Simulation summary

Li2IrSi3 (P63/mmc), (10-10) surface, 8.6 Å film by HSE (remark: doubtful: it includes the strain energy of another functional's geometry) => E_surf 1.03 J/m2
Hf2NiAsP (P63/mmc), (10-10) surface, 6.5 Å film by r²SCAN+rVV10 (remark: doubtful: it includes the strain energy of another functional's geometry) => E_surf 2.13 J/m2
AgBi2S3Cl (P21/m), (010) surface, 4.0 Å film by LAK (remark: doubtful: it includes the strain energy of another functional's geometry) => E_surf 0.21 J/m2
(1 0 0) LaPdSb2 surface (P4/nmm), 4.5 Å film by PET-MAD-S 1.6 (machine-learned potential) => E_surf 0.72 J/m2